DFT results

We ran r²SCAN on FeNiB2 (Amm2) (transition: Néel) and found that its local magnetic moment size in the magnetically disordered state relative to the ordered state is 97 %.